Computed values

FeAsO4 [I41md]; a study of an altermagnet's splitting in HSE06 (with r2SCAN+U's k-mesh correction) (remark: from a coarse k-mesh); mean altermagnetic splitting in HSE06 0.161 eV
CoTeO4 [Pnc2]; a test of r2SCAN+rVV10's magnetic order (no splitting calculated); mean altermagnetic splitting in HSE06 0.000 eV
orthorhombic Sr$_{2}$MnInO$_{5}$ [No. 46]; a study of an altermagnet's splitting in HSE06 (with r2SCAN+U's k-mesh correction); mean altermagnetic splitting in HSE06 0.016 eV
monoclinic Rb$_{4}$ScCr$_{2}$F$_{12}$ [No. 8]; a test of r2SCAN+U's magnetic order (no splitting calculated); mean altermagnetic splitting in HSE06 0.000 eV
tetragonal Cs$_{2}$ZnMn$_{2}$Se$_{4}$ [No. 134]; a study of an altermagnet's splitting in HSE06 (with r2SCAN+rVV10's k-mesh correction); mean altermagnetic splitting in HSE06 0.069 eV
orthorhombic KMo$_{2}$OF$_{5}$ [No. 23]; a study of an altermagnet's splitting in HSE06 (with r2SCAN's k-mesh correction); mean altermagnetic splitting in HSE06 0.002 eV
tetragonal TiMoBr$_{6}$ [No. 84]; a study of an altermagnet's splitting in HSE06 (with r2SCAN+U+rVV10's k-mesh correction) (remark: from a coarse k-mesh); mean altermagnetic splitting in HSE06 0.095 eV
tetragonal Fe$_{2}$O(PO$_{4}$) [No. 109]; a study of an altermagnet's splitting in HSE06 (with r2SCAN+U's k-mesh correction) (remark: from a coarse k-mesh); mean altermagnetic splitting in HSE06 0.296 eV
monoclinic TlNiF$_{5}$ [No. 15]; a study of an altermagnet's splitting in HSE06 (with r2SCAN+U's k-mesh correction); mean altermagnetic splitting in HSE06 0.011 eV
tetragonal CuMnBr$_{4}$ [No. 112]; a test of r2SCAN+rVV10's magnetic order (no splitting calculated); mean altermagnetic splitting in HSE06 0.000 eV
tetragonal Li$_{3}$NiMn$_{2}$F$_{12}$ [No. 109]; a study of an altermagnet's splitting in HSE06 (with r2SCAN+U's k-mesh correction) (remark: from a coarse k-mesh); mean altermagnetic splitting in HSE06 0.084 eV
monoclinic CuFeO(PO$_{4}$) [No. 15]; a study of an altermagnet's splitting in HSE06 (with PBEsol's k-mesh correction); mean altermagnetic splitting in HSE06 0.089 eV
trigonal Sr$_{3}$NiRu$_{2}$O$_{9}$ [No. 165]; a study of an altermagnet's splitting in HSE06 (with r2SCAN's k-mesh correction) (remark: from a coarse k-mesh); mean altermagnetic splitting in HSE06 0.012 eV
monoclinic Cr$_{2}$GeO$_{5}$ [No. 15]; a study of an altermagnet's splitting in HSE06 (with r2SCAN+U's k-mesh correction); mean altermagnetic splitting in HSE06 0.066 eV
orthorhombic MgMnCl$_{4}$ [No. 43]; a study of an altermagnet's splitting in HSE06 (with r2SCAN+U+rVV10's k-mesh correction) (remark: from a coarse k-mesh); mean altermagnetic splitting in HSE06 0.074 eV
monoclinic NiRuSe$_{4}$ [No. 14]; a study of an altermagnet's splitting in HSE06 (with r2SCAN's k-mesh correction) (remark: from a coarse k-mesh); mean altermagnetic splitting in HSE06 0.080 eV